- reduced-density amorphous InGaZnO₄ (ρ = 5.24 g cm⁻³), In atom (bonded to 5 O; 2.55 Å from the defect) at an O vacancy holding two H (charge +2; as one H on metal and a hydroxyl; the missing O was bonded to 2 Ga and 1 Zn; nearest metals Ga at 1.8 Å, Zn at 2.0 Å, Ga at 2.7 Å, Zn at 3.1 Å and Zn at 3.6 Å): DFT (r2SCAN) (remark: such values missed their lab check, which had only other elements; a learned potential made the glass) quadrupole coupling constant C_Q of ¹¹⁵In 273 MHz, electric field gradient asymmetry parameter 0.36
- AlMe2(OiPr) adsorbed on bare α-Al2O3(0001), coverage 0.73 per nm², intact: HSE06-D3//r2SCAN+rVV10 (remark: not checked against measurements; counts from the monomer, though the vapour can be largely dimers; at best metastable, as a reacted form is lower in r2SCAN+rVV10) energy of adsorption, negative when adsorption is favorable -5.21 eV
- Cu_i in amorphous La₂Si₂O₇, charge 0, mean over cells: DFT (r2SCAN) (remark: a learned potential made the glass; charge or spin leaves the guest in some cells) Bader charge of Cu at the start of migration 0.28 e, net spin moment at the initial site of the migration path 1 μ_B, first-neighbor distance of Cu at the starting point of the migration path 1.95 Å, glass strain energy at the initial minimum of the migration path 0.67 eV
- Ga-Zn-O in the amorphous phase (Ga:Zn at. ratio 5:1), Ga atom (bonded to 4 O at 1.78 to 1.90 Å), defect-free, quenched sample 1: HSE06 on r2SCAN geometries (remark: such values missed their lab check; a learned potential made the glass; the sign means little, as η is near 1) ⁷¹Ga quadrupole coupling constant (C_Q) -16.9 MHz
- amorphous InGaZnO_x (In/Ga/Zn molar ratio 2/3/1), O atom (bonded to 1 In and 2 Ga; 2.62 Å from the defect) at interstitial H (charge -1; as H on metal; nearest metals Ga at 1.6 Å, Zn at 1.7 Å, Ga at 2.5 Å, Ga at 3.0 Å and In at 3.0 Å): LAK on r2SCAN geometries (remark: such values missed their lab check; a learned potential made the glass; usually not the lowest form at this charge; includes a lasting rearrangement of the glass) ¹⁷O quadrupole coupling constant (C_Q) 3.35 MHz
- reaction MoCp(CO)2(NO)* → Mo(CO)2(NO)* + (Cp)* on Mo(110) precovered with 11.4 H per nm², 1.75 nm² cell: harmonic transition-state theory on RPBE//rev-vdW-DF2 (remark: an adsorbed state may be short-lived; DFT didn't follow the whole path; may be too fast, as any rise to the separated fragments isn't counted) log₁₀ of the forward rate constant kf (s⁻¹) at 200 °C -33.2, log₁₀ of the forward rate constant kf (s⁻¹) at 300 °C -25.0, log₁₀ of the forward rate constant kf (s⁻¹) at 400 °C -19.3
- the transition state of the gas-phase reaction Hf(MeCp)2(CH3)2 + cyclo[CH2SiH2CH2SiH2] → Hf(CH2SiH2CH2SiH2CH3)(MeCp)2(CH3), singlet path; second reactant: a molecular model of a carbosilane ring of two Si; surface modeled: a low-k organosilicate: ωB97X-D3(BJ) (remark: another of the model's groups binds in the highest saddle, which may lie too low) length of the forming Si–C bond 2.20 Å, Mayer bond order between the bond-forming Si and C atoms 0.53
- an isolated pair of neutral Ta and W atoms, lowest electronic state found, classical scattering by the repulsive part of the potential, by centre-of-mass energy: scalar-relativistic PBE0 (remark: not checked against measurements) σm at 100 eV 4.91 Å², σm at 300 eV 3.40 Å², σm at 1000 eV 2.10 Å², σm at 3000 eV 1.25 Å²